Computed values

When C23H11F5Te2S2 (P-1) is calculated with HSE06+D3(BJ), the frequency of the lowest Γ-point optical mode (negative values denote imaginary frequencies) is 28.59 cm-1.
When Hf5ZrO3 (R3) is calculated with PBEsol, the frequency of the lowest Γ-point optical mode (negative values denote imaginary frequencies) is 91.83 cm-1.
We ran PBEsol on tetragonal Ni8Ga (I4/mmm) and found that its frequency of the lowest Γ-point optical mode (negative values denote imaginary frequencies) is 167.2 cm-1.
When monoclinic Mn3Ni7 (C2/m) is calculated with MACE-MPA-0 (machine-learned potential) (remark: not the ground state), the frequency of the lowest Γ-point optical mode (negative values denote imaginary frequencies) is 116.5 cm-1.
We ran vdW-DF2 on tetragonal PbAl2S4 (I422) and found that its frequency of the lowest Γ-point optical mode (negative values denote imaginary frequencies) is -34.12 cm-1.
When HfTa (Pm-3m) (-1.5% biaxial strain in the (001) plane) is calculated with LDA, the frequency of the lowest Γ-point optical mode (negative values denote imaginary frequencies) is 145.7 cm-1.
When rhombohedral NiPd3Te6 (R3m) is calculated with MACE-MPA-0 (machine-learned potential), the frequency of the lowest Γ-point optical mode (negative values denote imaginary frequencies) is 16.69 cm-1.
When orthorhombic K3TaSe3Te (Cmc21) is calculated with PET-OMat-S (machine-learned potential), the frequency of the lowest Γ-point optical mode (negative values denote imaginary frequencies) is 29.38 cm-1.
When Rb2TaBr6 (Fm-3m) is calculated with PET-MAD-S 1.6 (machine-learned potential), the frequency of the lowest Γ-point optical mode (negative values denote imaginary frequencies) is 11.99 cm-1.
When orthorhombic Mg3NbN3 (Cmcm) is calculated with PET-OMat-S (machine-learned potential), the frequency of the lowest Γ-point optical mode (negative values denote imaginary frequencies) is 23.74 cm-1.
When orthorhombic RhSbS (Pmn21) is calculated with PET-MAD-S 1.6 (machine-learned potential), the frequency of the lowest Γ-point optical mode (negative values denote imaginary frequencies) is 108.9 cm-1.
We ran MACE-MPA-0 (machine-learned potential) on Sr2Pd2TeSeO12 (C2) and found that its frequency of the lowest Γ-point optical mode (negative values denote imaginary frequencies) is 60.11 cm-1.